{"formula": "MgRh2Zn", "sg": "Fm-3m, No. 225", "xc": "DFT-LDA", "electronic density of states near the Fermi level (within about 0.2 eV) [states/eV per atom]": 0.788, "mean Fermi velocity ⟨v_F⟩ [10⁵ m/s]": 4.750}
{"formula": "IrRuGe", "sg": "P-62m, No. 189", "xc": "HSE06 hybrid DFT", "electronic density of states near the Fermi level (within about 0.2 eV) [states/eV per atom]": 0.457}
{"formula": "MgRu2B2", "sg": "P4/mbm, No. 127", "xc": "DFT-LDA", "electronic density of states near the Fermi level (within about 0.2 eV) [states/eV per atom]": 0.424}
{"formula": "V2GaC", "sg": "R3m", "xc": "OFR2", "electronic density of states near the Fermi level (within about 0.2 eV) [states/eV per atom]": 0.539, "mean Fermi velocity ⟨v_F⟩ [10⁵ m/s]": 3.177}
{"formula": "Ba2WO4", "sg": "I4/mmm", "xc": "r2SCAN meta-GGA", "electronic density of states near the Fermi level (within about 0.2 eV) [states/eV per atom]": 0.350, "Hill-averaged shear modulus G_H [GPa]": 61.31, "Young's modulus E in the Hill approximation [GPa]": 159.9, "second-order elastic constant C11 [GPa]": 282.0, "second-order elastic constant C12 [GPa]": 84.83, "second-order elastic constant C13 [GPa]": 77.61}
{"formula": "CaCdSn", "sg": "P63mc, No. 186", "case": "using the SrCdSn cell parameters", "xc": "DFT (PBEsol)", "electronic density of states near the Fermi level (within about 0.2 eV) [states/eV per atom]": 0.134}
{"formula": "Nb4Se3S", "sg": "P-6m2, No. 187", "xc": "r2SCAN meta-GGA", "remark": "doubtful: the average over energy may be far from the value at the Fermi level itself, and can even change the other way", "electronic density of states near the Fermi level (within about 0.2 eV) [states/eV per atom]": 0.496}
{"formula": "BaAg3Ga", "sg": "I4mm, No. 107", "xc": "r2SCAN+SOC", "electronic density of states near the Fermi level (within about 0.2 eV) [states/eV per atom]": 0.471}
{"formula": "AgCuHgPbTe4", "sg": "I-4", "xc": "r2SCAN meta-GGA", "electronic density of states near the Fermi level (within about 0.2 eV) [states/eV per atom]": 0.237}
{"formula": "CaHfSb", "sg": "P4/nmm, No. 129", "xc": "HSE06 hybrid DFT", "electronic density of states near the Fermi level (within about 0.2 eV) [states/eV per atom]": 0.253, "Hill-averaged shear modulus G_H [GPa]": 41.62, "Young's modulus E in the Hill approximation [GPa]": 103.3, "second-order elastic constant C11 [GPa]": 118.5, "second-order elastic constant C12 [GPa]": 63.72, "second-order elastic constant C13 [GPa]": 30.22}
{"formula": "BaIrBr6", "sg": "R-3m", "xc": "DFT (PBEsol)", "electronic density of states near the Fermi level (within about 0.2 eV) [states/eV per atom]": 0.793, "Hill-averaged shear modulus G_H [GPa]": 9.67, "Young's modulus E in the Hill approximation [GPa]": 25.70, "second-order elastic constant C11 [GPa]": 26.71, "second-order elastic constant C12 [GPa]": 17.05, "second-order elastic constant C13 [GPa]": 25.28}
{"formula": "HfTiCN", "sg": "I41md, No. 109", "case": "using the HfZrCN cell parameters", "xc": "BLYP", "electronic density of states near the Fermi level (within about 0.2 eV) [states/eV per atom]": 0.358}